First-principles data

* Sn<sub>3</sub>Se<sub>4</sub> (Pbam): r²SCAN density 5.17 g/cm³, energy above competing phases 24 meV/atom, cohesive energy 3.26 eV/atom
* Ca<sub>4</sub>Ta<sub>6</sub>O<sub>19</sub> (I23), (100) facet: HSE06, as a correction to r2SCAN+rVV10 (remark: about 1.0 eV less on a face of like energy) ionisation energy by HSE06 8.60 eV, electron affinity by HSE06 4.27 eV
* HfZrO (P2<sub>1</sub>/c), (011) facet: r²SCAN (remark: on (011), with the saddle 0.51 eV below the gas) barrier to splitting gaseous NH3 in r2SCAN 0.00 eV
* MnCoB (Fmmm), (131) facet: r²SCAN surface energy 2.37 J/m²
* Mg<sub>4</sub>InAl<sub>3</sub>Cr<sub>4</sub>S<sub>16</sub> (P2/m), (001) facet: r²SCAN (remark: may be polar) surface energy 0.83 J/m²
* Ga<sub>2</sub>GeTe (I-42d): the study of doping limits (r2SCAN+rVV10, against HSE06's band edges) n-type doping limit below the conduction-band bottom 0.405 eV, p-type doping limit above the valence-band top -0.17 eV
* Cr<sub>2</sub>UO<sub>6</sub> (P-31m): r2SCAN+U bulk modulus 219 GPa
* Sb<sub>3</sub>O<sub>2</sub>F<sub>5</sub> (P2/c): HSE06+D3 theoretical least direct gap 4.96 eV, theoretical band gap with spin-orbit coupling 4.92 eV, density 4.94 g/cm³, energy above competing phases -3 meV/atom
* B19 MoRh (Pmma): r²SCAN density 11.40 g/cm³, energy above competing phases 0 meV/atom, cohesive energy 5.73 eV/atom, states at Fermi level 0.74 per eV per atom
* Sc2Zr3N4 (C2/m), (010) surface: r²SCAN work function 2.64 eV
* KCu7S4 (P1): HSE theoretical least direct gap 1.46 eV
* MgMnTi2O6 (R3): HSE theoretical band gap 3.67 eV